First-principles data

| Formula | Symmetry | Theory | Result |
|---|---|---|---|
| trigonal EuO6Pa2 | P-3m1 | r²SCAN | N(EF) including spin-orbit coupling 0.90 per eV per atom |
| tetragonal Fe6GeIr | P4/mmm | r²SCAN | N(EF) including spin-orbit coupling 0.63 per eV per atom |
| tetragonal MgTaTi | P4/nmm | r²SCAN | N(EF) including spin-orbit coupling 0.81 per eV per atom; binding energy per atom relative to free atoms (SOC included) 4.56 eV atom⁻¹ |
| orthorhombic Nb2SnZr | Cmcm | r²SCAN | N(EF) including spin-orbit coupling 0.80 per eV per atom |
| MoRh2Pt4 | C2/m | r²SCAN | N(EF) including spin-orbit coupling 0.75 per eV per atom |
| LaRh3Sn2 | P6/mmm | r²SCAN | N(EF) including spin-orbit coupling 0.41 per eV per atom |
| orthorhombic CoFeIrV | Pmmm | r²SCAN | N(EF) including spin-orbit coupling 0.73 per eV per atom; binding energy per atom relative to free atoms (SOC included) 5.31 eV atom⁻¹ |
| Pd3Tl2S2 | R-3m | r²SCAN | N(EF) including spin-orbit coupling 0.46 per eV per atom |
| CaAu3 | P63/mmc | r²SCAN | N(EF) including spin-orbit coupling 0.38 per eV per atom |
| tetragonal AlAu2CaGa | I-4m2 | r²SCAN | N(EF) including spin-orbit coupling 0.43 per eV per atom |
| rhombohedral AgAuPt2 | R-3m | r²SCAN | N(EF) including spin-orbit coupling 0.44 per eV per atom |
| L21 Ni2SnTi | - | r²SCAN | N(EF) including spin-orbit coupling 0.58 per eV per atom |